Simulation summary

amorphous phase of InGaZnO4 (270 K/ps quench), In atom (bonded to 5 O and 1 H; to 5 O without the defect; 2.24 Å from the defect) at interstitial H (charge -1; as H on metal; nearest metals Ga at 1.6 Å, Ga at 2.2 Å, In at 2.2 Å, Ga at 2.8 Å and Zn at 3.0 Å) / r2SCAN meta-GGA (remark: not checked against measurements; a learned potential made the glass; usually not the lowest form at this charge; without the cell's charged background, about 0.2 eV higher per unit of positive charge; with the core hole its sign may differ) / initial-state chemical shift of the In 1s binding energy from its mean in the defect-free film: 0.06 eV / initial-state indium 1s core-electron binding energy minus that of the same atom without the defect: 0.12 eV
α-cristobalite SiO2(101) slab with 4.9 single Si–OH groups per square nanometer of surface, reaction O-InMe2* + H → O-InMe(CH2)* + H2 (hydrogen abstraction by a radical; following O-H* + InMe3 → O-InMe2* + CH4; the grafted In is bonded to one O and one OH of the surface), 1.63 nm² cell / rev-vdW-DF2//r2SCAN+rVV10 (remark: not checked against measurements) / energy of the separated products relative to the separated reactants: -0.10 eV / energy of reaction with all products still adsorbed, relative to the isolated reactants: -0.17 eV / ΔE for desorption of the volatile product: 0.07 eV
amorphous HfO2 surface bearing 6.7 OH groups per nm², reaction O-H* + HfCp(NMe2)3 → O-Hf(C5H5)(NMe2)2* + HNMe2 (HfCp(NMe2)3 = (cyclopentadienyl)tris(dimethylamido)hafnium) at a full inhibitor layer of benzenethiol (bound by PhSH + OH* → C6H5S* + H2O; 4.2 per nm²), 1.19 nm² cell, gas at 10 Pa / transition-state theory on r2SCAN+rVV10 (remark: not checked against measurements; a higher saddle may lie on the way; a surface atom is drawn up, over an unknown barrier; an unconfirmed saddle; one patch of a glass that a learned potential made; the separated products may be too high; with estimated vibrations) / log10 of net reaction events per site per second at 150 °C, disregarding competing reactions: -36.5 / log10 of net reaction events per site per second at 250 °C, disregarding competing reactions: -30.9 / log10 of net reaction events per site per second at 350 °C, disregarding competing reactions: -27.1
H-covered Si(100) at 10.2 H atoms/nm², starting from the clean p(2×2) buckled-dimer surface, 1.18 nm² cell / r2SCAN+rVV10 (remark: a rebuilt layer, which a real surface needn't reach) / mean Bader charge of added H bonded to 1 Si: -0.67 e / average H–Si distance for added H with 1 bonded Si neighbours: 1.491 Å